{"compound": "GaTi6Sb", "space_group": "Pm-3", "system": "species: O2", "method": "DFT-r2SCAN", "−ΔE_rxn for O2 uptake [eV per molecule]": 12.40, "first-step gravimetric O2 capacity [%]": 1.3}
{"compound": "wurtzite-derived Mg2SbN3", "space_group": "Cmc2_1", "method": "DFT-r2SCAN", "−ΔE_rxn for O2 uptake [eV per molecule]": 8.71, "first-step gravimetric O2 capacity [%]": 15.1}
{"compound": "α-NaSbS2", "method": "r2SCAN+rVV10", "−ΔE_rxn for O2 uptake [eV per molecule]": 4.58, "first-step gravimetric O2 capacity [%]": 15.3}
{"compound": "ordered Ga0.25Al0.75Sb", "space_group": "P-43m", "method": "HSEsol", "−ΔE_rxn for O2 uptake [eV per molecule]": 10.19}
{"compound": "FeSbS", "space_group": "P21/c", "method": "r2SCAN+rVV10", "remark": "the crystal is unstable", "−ΔE_rxn for O2 uptake [eV per molecule]": 6.36}
{"compound": "Rb2PtTe2", "space_group": "Immm", "method": "r2SCAN+rVV10", "−ΔE_rxn for O2 uptake [eV per molecule]": 4.00, "first-step gravimetric O2 capacity [%]": 6.2}
{"compound": "chalcopyrite ZnSiAs2", "method": "DFT-r2SCAN", "−ΔE_rxn for O2 uptake [eV per molecule]": 8.62, "first-step gravimetric O2 capacity [%]": 13.2}
{"compound": "AlSiTe3", "space_group": "P-31m", "method": "r2SCAN+rVV10", "−ΔE_rxn for O2 uptake [eV per molecule]": 9.38, "first-step gravimetric O2 capacity [%]": 5.5}